DFT results

Calculations on Ba2Ta2O7 (Cmcm) with G₀W₀@r2SCAN yield a calculated G0W0 direct quasiparticle gap of 4.93 eV.
With G₀W₀@r2SCAN, we obtain for barite-type RbClO4 a calculated G0W0 direct quasiparticle gap of 10.16 eV.
With G₀W₀@r2SCAN, we obtain for wolframite-type ScTaO4 (P2/c) a calculated G0W0 direct quasiparticle gap of 6.35 eV.
With G₀W₀@r2SCAN, we obtain for SrBiO3 (P21/c) a calculated G0W0 direct quasiparticle gap of 2.13 eV.